At the r2SCAN level, a Ga atom (bonded to 5 O; 3.33 Å from the defect) at interstitial H (charge +1; as a hydroxyl; nearest metals Ga at 2.4 Å, Ga at 2.4 Å, Ga at 2.8 Å, Ga at 3.0 Å and Ga at 3.3 Å) in a-Ga2O3 (remark: such values missed their lab check; a learned potential made the glass) shows a ⁷¹Ga quadrupole coupling C_Q (eQV_zz/h) of 17.2 MHz and an asymmetry η_Q of the quadrupole coupling tensor of 0.42.
At the r2SCAN level, a Ga atom (bonded to 4 O; to 5 O without the defect; 3.89 Å from the defect) at an O vacancy (charge 0; the missing O was bonded to 2 Ga and 1 Zn; nearest metals Zn at 1.6 Å, Ga at 1.7 Å, Ga at 1.7 Å, Ga at 3.2 Å and Ga at 3.7 Å) in Ga-Zn-O in the amorphous phase (Ga:Zn at. ratio 5:1) (remark: such values missed their lab check; a learned potential made the glass) shows a ⁷¹Ga quadrupole coupling C_Q (eQV_zz/h) of -20.8 MHz and an asymmetry η_Q of the quadrupole coupling tensor of 0.56.
According to LAK on r2SCAN geometries, a Ga atom (bonded to 5 O; 2.48 Å from the defect) at interstitial H (charge +1; as a hydroxyl; nearest metals Ga at 2.5 Å, In at 2.9 Å, In at 2.9 Å, Ga at 3.0 Å and Ga at 3.2 Å) in In-Ga-O in the amorphous phase (In:Ga at. ratio 1:2) (remark: such values missed their lab check; a learned potential made the glass; the structure isn't a minimum in HSE06) has a ⁷¹Ga quadrupole coupling C_Q (eQV_zz/h) of -17.2 MHz.
According to r2SCAN with semicore states, a Ga atom (bonded to 4 O at 1.83 to 1.88 Å) (the 2nd highest in coupling of 3 such) in Ga-Zn-O in the amorphous phase (Ga:Zn at. ratio 1:1) (defect-free quenched configuration #6) (remark: such values missed their lab check; a learned potential made the glass) has a ⁷¹Ga quadrupole coupling C_Q (eQV_zz/h) of -12.1 MHz.